According to PET-OMat-S (machine-learned potential), hawleyite (CdS) (uniaxially strained by +2% along [001]) has an E_strained − E_unstrained of 1.074 meV atom⁻¹ and a σ_uniaxial (tensile > 0) of 0.647 GPa.
At the PBE+D3(BJ) level, YCl (R-3m) shows an average volume per atom of 27.3 Å³ per atom.
According to SevenNet-0 (machine-learned potential), AgY3S3TeSe (P-6) (remark: without LO-TO splitting) has a highest-frequency Γ mode without LO–TO splitting of 327 cm⁻¹.
According to DFT (PBEsol), NbMo (Pm-3m) has an average volume per atom of 16.3 Å³ per atom.
At the HSE03 level, Sc3InGaN5 (R3m) shows a calculated band gap E_g of 2.04 eV.
At the LAK level, FePtNi2 (Pmma) shows a total magnetic moment per atom of 1.33 Bohr magnetons per atom.
At the DFT (PBEsol) level, TaPdSi4 (F222) (P = 20 GPa) shows an average volume per atom of 13.0 Å³ per atom.
At the MS2 level, InLiO (P4/mmm) (P = 10 GPa) shows a mean density of states in a window of roughly ±0.2 eV centred on E_F of 0.130 states/eV per atom.
According to DFT (PBE), TaNiSi (F-43m) has a lattice parameter a of 5.668 angstrom, a crystal density of 9.767 g/cm³ and a mean nearest-neighbor separation of 2.454 angstrom.
According to SevenNet-0 (machine-learned potential), Nb2CGa MAX phase (P6_3/mmc) has an average volume per atom of 14.8 Å³ per atom.
According to PET-MAD-S 1.6 (machine-learned potential), HfTi2N3 (P-3m1) has a bulk modulus B_0 of 242 GPa.
At the LDA+U level, Ge3TiO8 (C2/m) (in the Ge3SiO8 lattice) shows a calculated minimum direct band gap of 2.396 eV.
According to SevenNet-0 (machine-learned potential), TiTaCr2C2 (P4mm) has a minimum optical phonon frequency ω_min at the Γ point (imaginary modes negative) of 111.1 cm⁻¹.
At the DFT (r2SCAN) level, Ta (Fm-3m) shows a mean density of states in a window of roughly ±0.2 eV centred on E_F of 1.105 states/eV per atom, a ⟨v_F⟩ of 5.856 10⁵ m/s and a ΔE vs. BCC of 236.9 meV atom⁻¹.
According to non-SCC DFTB (tight binding), SiO2 (Fddd) (uniaxially strained by +2.4% along [001]) has an E_strained − E_unstrained of 2.342 meV atom⁻¹ and a σ_uniaxial (tensile > 0) of 2.482 GPa.
At the DFT (PBEsol) level, K2Be2AsP (P-6m2) shows an average volume per atom of 21.3 Å³ per atom.